When LaNiGe in I41md (on the lattice of LaIrGe) is calculated with PBEsol, the ρλ product along [001] is 36.74 10⁻¹⁶ Ω m².

When cubic PtSi₂ in Fm3̄m, no. 225 is calculated with HSE12s+SOC (remark: without LO-TO splitting), the ω_max(Γ) is 318 cm-1.

When tetragonal Ba₂AuInO₄ in P4/mmm, no. 123 is calculated with DD-r2SCANH, the calculated band-gap energy is 3.49 eV.

We ran r²SCAN on rhombohedral NiB₄ in R3̄m, no. 166 and found that its E_form is -0.03 eV/atom.